pristine NiAl(110), surface Ni atom (bonded to 6 Al and 4 Ni, and to Br of the adsorbate; 0.2 Å below the adsorbate-free surface's top heavy atom; one of 2 alike) beside reacted HBr (split into Br (on Al and Ni) and H (on Ni)), coverage 1.08 × 10¹⁴ cm⁻² by RPBE ΔSCF on r2SCAN+rVV10 geometries (remark: its lab check passed, but had no case like this; other products may be lower) -> binding energy E_b of the nickel 2p3/2 level with respect to the Fermi energy after calibration to one experimental line 852.52 eV, Ni 2p3/2 binding energy shift relative to the substrate peak -0.36 eV
bare NiSi(010), in the setting Pnma, whose b is the shortest axis, surface Ni atom (bonded to 4 Si, and to 2 C of the adsorbate; 0.2 Å above the adsorbate-free surface's top heavy atom) beside intact adsorbed MgCp2, coverage 0.89 per nm² by PBEsol ΔSCF on r2SCAN+rVV10 geometries (remark: its lab check passed, but had no case like this; the thin slab distorts; the surface is metastable, as it has a lower form; partly dissociated, with a bond stretched by over 18%; its calibration, in a metal, may not carry over; at best metastable, as a reacted form is lower) -> binding energy E_b of the nickel 2p3/2 level with respect to the Fermi energy after calibration to one experimental line 853.01 eV